Simulation summary

near-interface oxygen vacancy in a-Y2O3/a-SiO2 (site with 2 Si and 1 Y neighbors in amorphous SiO2, 0.2 Å away from interface 1) was studied in HSE06 (remark: one site in one model; a metastable level; not converged with the cell's size; this method missed its lab check), where its ε(+2/+1) − E_VBM, a-Y2O3 equals 2.12 eV, its CTL (+2/+1) depth below the a-Y2O3 CBM equals 3.03 eV, its ε(+2/+1) − E_VBM, a-SiO2 equals 3.54 eV and its CTL (+2/+1) depth below the a-SiO2 CBM equals 3.94 eV.